First-principles data

Rh6Nb5Ti (Immm, orthorhombic)
functional: r2SCAN meta-GGA
L*: 80
CIELAB a* (+ red, − green): 2
color parameter b*: 3
chroma (C*ab): 4

Ca2Cd3O5 (C2/m)
functional: r2SCAN meta-GGA
average atomic basin volume of calcium from Bader analysis: 11.2 Å^3
average atomic basin volume of cadmium from Bader analysis: 14.4 Å^3
average atomic basin volume of oxygen from Bader analysis: 13.4 Å^3

IrMg2CuO6 (P21/c, monoclinic)
functional: r²SCAN+U
average QTAIM charge of Cu: 1.22 e
average QTAIM charge of Mg: 1.77 e
average QTAIM charge of Ir: 2.25 e
average QTAIM charge of O: -1.17 e

Mn2MgI6 (C2/m, monoclinic)
functional: r²SCAN+U+rVV10
maximum local spin magnetic moment μ_spin within a sphere: 4.63 Bohr magnetons

SnNiSe4 (C2/m, monoclinic)
functional: r²SCAN+rVV10
wavelength of the reflectance dip: 460 nm
reflectivity at the bottom of the spectral dip: 32 %

C8H8HgN4S2 (Fdd2, orthorhombic)
functional: r²SCAN+rVV10
electron effective mass for density of states calculations: 5.7 m_0
NC (300 K): 3.4e+20 per cm³
CB1–CB2 separation: 0.00 eV
hole effective mass mp*: 1.6 m_0
valence band DOS mass: 3.9 m_0
VB effective density of states at room temperature: 1.9e+20 per cm³

Sr2LuOsO6 (P21/c)
functional: r2SCAN meta-GGA
me*[010]: 0.54 m_0
me*[100]: 0.64 m_0

ScMg2CBi (P4/mmm, tetragonal)
functional: r2SCAN meta-GGA
ε′(633 nm): 14
imaginary part of the relative permittivity at 633 nm: 22

TiTa2W5 (I4/mmm)
functional: r2SCAN meta-GGA
shear modulus μ: 73.6 GPa
Young's modulus: 202 GPa
Poisson's coefficient ν: 0.37
density: 16.9 g/cm3
bulk modulus under hydrostatic loading: 258 GPa
AU: 0.07

In5CuPtBa (Imm2, orthorhombic)
functional: r2SCAN meta-GGA
C_abs/V of a small sphere in water (400–700 nm): 16 μm²/μm³
C_abs/V of a small sphere in water (700–1350 nm): 3.6 μm²/μm³

Mn2FeIr (I-4m2)
functional: r2SCAN meta-GGA
shear modulus μ: 83.0 GPa
Young's modulus: 212 GPa
Poisson's coefficient ν: 0.28
density: 11 g/cm3
bulk modulus under hydrostatic loading: 157 GPa
AU: 1.5

InCuSb2S5 (Cmc21, orthorhombic)
functional: r2SCAN meta-GGA
average atomic basin volume of copper from Bader analysis: 13.2 Å^3
average atomic basin volume of indium from Bader analysis: 16.4 Å^3
average atomic basin volume of antimony from Bader analysis: 22.2 Å^3
average atomic basin volume of sulfur from Bader analysis: 25.3 Å^3